- amorphous form of InGaZnO<sub>4</sub>, O atom (neighbours Ga at 1.86 Å (which has 4 O), Ga at 1.92 Å (5 O), Zn at 2.20 Å (5 O), In at 2.22 Å (6 O)), defect-free, quenched sample 3, 1 eV broadening, energy scale calibrated to ZnO's measured peak: r2SCAN with half a core hole (remark: not checked against measurements; a learned potential made the glass) maximum cross-section σ<sub>max</sub> of the 1st of 3 O K-edge absorption peaks 1.28 Mb, O K-edge XAS intensity at the top of peak 2 of 3 (as a cross section) 1.22 Mb, O K-edge absorption cross section at the 3rd of 3 peaks 0.58 Mb